Calculated properties

Within SevenNet-0 (machine-learned potential), SiGeN2O [No. 4] is found to have an excess enthalpy over a mechanical mixture of Cmc21 Si2N2O and Cmc21 Ge2N2O of 2.514 meV atom⁻¹.
ordered Si0.5Ge1.5N2O [No. 1] was studied in r²SCAN+D3(BJ) (remark: doubtful: it includes the strain energy of another functional's geometry), where its excess enthalpy over a mechanical mixture of Cmc21 Si2N2O and Cmc21 Ge2N2O equals 1.670 meV atom⁻¹.
Si3GeN4O2 [P1] was studied in BLYP (remark: doubtful: it includes the strain energy of another functional's geometry), where its excess enthalpy over a mechanical mixture of Cmc21 Si2N2O and Cmc21 Ge2N2O equals 4.271 meV atom⁻¹.